DFT results

According to r2SCAN+U, monoclinic TiVO4 (Pm) has a ⟨q_Bader⟩(Ti) of 2.40 e, a ⟨q_Bader⟩(V) of 2.23 e and a ⟨q_Bader⟩(O) of -1.16 e. According to DFT (r2SCAN), tetragonal CdZrWO6 (P42nm) has a ⟨q_Bader⟩(Cd) of 1.40 e, a ⟨q_Bader⟩(Zr) of 2.71 e, a ⟨q_Bader⟩(W) of 3.19 e and a ⟨q_Bader⟩(O) of -1.22 e. According to DFT (r2SCAN), tetragonal HfMnSi (P4/nmm) has a ⟨q_Bader⟩(Hf) of 1.42 e, a ⟨q_Bader⟩(Mn) of 0.10 e and a ⟨q_Bader⟩(Si) of -1.52 e. At the r2SCAN+rVV10 level, monoclinic BaAgScTe3 (P21/m) shows a ⟨q_Bader⟩(Ag) of 0.04 e, a ⟨q_Bader⟩(Ba) of 1.40 e, a ⟨q_Bader⟩(Sc) of 1.71 e and a ⟨q_Bader⟩(Te) of -1.05 e. At the DFT (r2SCAN) level, Mg5RhPd6 (Immm) shows a ⟨q_Bader⟩(Mg) of 1.59 e, a ⟨q_Bader⟩(Rh) of -0.59 e and a ⟨q_Bader⟩(Pd) of -1.22 e. According to r2SCAN+rVV10, CaSn2Bi2 (R-3m) has a ⟨q_Bader⟩(Ca) of 1.38 e, a ⟨q_Bader⟩(Sn) of 0.27 e and a ⟨q_Bader⟩(Bi) of -0.96 e. According to r2SCAN+rVV10, monoclinic SbH3C2O4F6 (Cc) has a ⟨q_Bader⟩(Sb) of 3.41 e, a ⟨q_Bader⟩(H) of 0.69 e, a ⟨q_Bader⟩(C) of 1.77 e, a ⟨q_Bader⟩(O) of -1.18 e and a ⟨q_Bader⟩(F) of -0.72 e. At the DFT (r2SCAN) level, orthorhombic CrMnRu4 (Amm2) shows a ⟨q_Bader⟩(Cr) of 0.78 e, a ⟨q_Bader⟩(Mn) of 0.61 e and a ⟨q_Bader⟩(Ru) of -0.35 e. According to DFT (r2SCAN), Ba3Pt2Ga4 (C2/m) has a ⟨q_Bader⟩(Ba) of 1.20 e, a ⟨q_Bader⟩(Pt) of -1.40 e and a ⟨q_Bader⟩(Ga) of -0.20 e. At the r2SCAN+rVV10 level, trigonal KTlReBr6 (P-31c) shows a ⟨q_Bader⟩(K) of 0.85 e, a ⟨q_Bader⟩(Tl) of 0.73 e, a ⟨q_Bader⟩(Re) of 1.50 e and a ⟨q_Bader⟩(Br) of -0.51 e. According to r2SCAN+rVV10, Ag2AlSbSe4 (P1) has a ⟨q_Bader⟩(Ag) of 0.34 e, a ⟨q_Bader⟩(Al) of 2.19 e, a ⟨q_Bader⟩(Sb) of 1.00 e and a ⟨q_Bader⟩(Se) of -0.97 e. At the r2SCAN+rVV10 level, trigonal BaCeUS6 (P-31c) shows a ⟨q_Bader⟩(Ba) of 1.58 e, a ⟨q_Bader⟩(Ce) of 1.97 e, a ⟨q_Bader⟩(U) of 2.20 e and a ⟨q_Bader⟩(S) of -0.96 e. According to DFT (r2SCAN), cubic La2Rh3Bi2 (I213) has a ⟨q_Bader⟩(La) of 1.50 e, a ⟨q_Bader⟩(Rh) of -0.79 e and a ⟨q_Bader⟩(Bi) of -0.30 e. According to DFT (r2SCAN), Lu2Nb2O7 (Fd-3m) has a ⟨q_Bader⟩(Lu) of 2.25 e, a ⟨q_Bader⟩(Nb) of 2.51 e and a ⟨q_Bader⟩(O) of -1.36 e. According to DFT (r2SCAN), tetragonal Pd5InSn (P4/mmm) has a ⟨q_Bader⟩(Pd) of -0.33 e, a ⟨q_Bader⟩(In) of 0.85 e and a ⟨q_Bader⟩(Sn) of 0.78 e. At the r2SCAN+rVV10 level, monoclinic Ba4RhAsI2 (P2/m) shows a ⟨q_Bader⟩(Ba) of 1.27 e, a ⟨q_Bader⟩(Rh) of -1.61 e, a ⟨q_Bader⟩(As) of -1.81 e and a ⟨q_Bader⟩(I) of -0.82 e. At the DFT (r2SCAN) level, orthorhombic LaMnIn4 (Pmma) shows a ⟨q_Bader⟩(La) of 1.35 e, a ⟨q_Bader⟩(Mn) of 0.07 e and a ⟨q_Bader⟩(In) of -0.35 e. At the DFT (r2SCAN) level, rhombohedral SrCa2Pt9 (R-3m) shows a ⟨q_Bader⟩(Sr) of 1.45 e, a ⟨q_Bader⟩(Ca) of 1.43 e and a ⟨q_Bader⟩(Pt) of -0.48 e. According to DFT (r2SCAN), trigonal TiNb3Sn2B2 (P3m1) has a ⟨q_Bader⟩(Ti) of 1.42 e, a ⟨q_Bader⟩(Nb) of 1.12 e, a ⟨q_Bader⟩(Sn) of -0.69 e and a ⟨q_Bader⟩(B) of -1.70 e. At the DFT (r2SCAN) level, cubic NaBaCrH6 (F-43m) shows a ⟨q_Bader⟩(Na) of 0.88 e, a ⟨q_Bader⟩(Ba) of 1.47 e, a ⟨q_Bader⟩(Cr) of 1.20 e and a ⟨q_Bader⟩(H) of -0.59 e. According to r2SCAN+rVV10, monoclinic C14H16Ag2F6N6O8S2 (C2/m) has a ⟨q_Bader⟩(F) of -0.67 e. At the DFT (r2SCAN) level, Na2Sr2TeO6 (C2/m) shows a ⟨q_Bader⟩(Na) of 0.88 e, a ⟨q_Bader⟩(Sr) of 1.61 e, a ⟨q_Bader⟩(Te) of 3.32 e and a ⟨q_Bader⟩(O) of -1.38 e. At the DFT (r2SCAN) level, Sc4P3 (R-3m) shows a ⟨q_Bader⟩(Sc) of 1.41 e and a ⟨q_Bader⟩(P) of -1.87 e. At the DFT (r2SCAN) level, tetragonal CeOsGe3 (I4mm) shows a ⟨q_Bader⟩(Ce) of 1.57 e, a ⟨q_Bader⟩(Os) of -1.04 e and a ⟨q_Bader⟩(Ge) of -0.18 e. According to r2SCAN+rVV10, monoclinic Zr5Te8 (C2/m) has a ⟨q_Bader⟩(Zr) of 1.61 e and a ⟨q_Bader⟩(Te) of -1.01 e. According to DFT (r2SCAN), tetragonal YCrAl5 (P4/mmm) has a ⟨q_Bader⟩(Y) of 1.36 e, a ⟨q_Bader⟩(Cr) of -1.06 e and a ⟨q_Bader⟩(Al) of -0.06 e. At the DFT (r2SCAN) level, monoclinic Ca4Rh4Si3 (C2/c) shows a ⟨q_Bader⟩(Ca) of 1.35 e, a ⟨q_Bader⟩(Rh) of -1.34 e and a ⟨q_Bader⟩(Si) of -0.02 e. According to DFT (r2SCAN), La2Pd3Ge4Si (P-4m2) has a ⟨q_Bader⟩(La) of 1.58 e, a ⟨q_Bader⟩(Pd) of -0.80 e, a ⟨q_Bader⟩(Ge) of -0.14 e and a ⟨q_Bader⟩(Si) of -0.21 e. According to DFT (r2SCAN), Co2Ta9S6 (P-62m) has a ⟨q_Bader⟩(Co) of -1.42 e, a ⟨q_Bader⟩(Ta) of 1.10 e and a ⟨q_Bader⟩(S) of -1.17 e. At the r2SCAN+rVV10 level, hexagonal Ba4IrCuZn2 (P-6m2) shows a ⟨q_Bader⟩(Ba) of 0.79 e, a ⟨q_Bader⟩(Ir) of -1.58 e, a ⟨q_Bader⟩(Cu) of -0.84 e and a ⟨q_Bader⟩(Zn) of -0.37 e. At the DFT (r2SCAN) level, Rb2KCuF6 (I4/m) shows a ⟨q_Bader⟩(Rb) of 0.91 e, a ⟨q_Bader⟩(K) of 0.89 e, a ⟨q_Bader⟩(Cu) of 1.75 e and a ⟨q_Bader⟩(F) of -0.74 e. At the DFT (r2SCAN) level, orthorhombic BaPt5Ge3 (Cmcm) shows a ⟨q_Bader⟩(Ba) of 1.37 e, a ⟨q_Bader⟩(Pt) of -0.60 e and a ⟨q_Bader⟩(Ge) of 0.54 e.